DFT results

crystal & space group & method & magnetization M [μB per atom] \\
\hline
V12Fe3Ni & Pmmm & DFT-r2SCAN & 0.03 \\
CsIn2VCl6 & P21/c & r²SCAN+U+rVV10 & 0.20 \\
InTi5S8 & C2/m & DFT-r2SCAN & 0.00 \\
LiMoO2 & C2/m & r²SCAN+U & 0.00 \\
LaRuGa3 & Pm-3m & DFT-r2SCAN & 0.02 \\
FrCeS2 & P63/mmc & r²SCAN+rVV10 & 0.25 \\
Eu2ZnAl7 & P4mm & DFT-r2SCAN & 1.40 \\
CsFePO4·6H2O & Imm2 & r²SCAN+U & 0.16 \\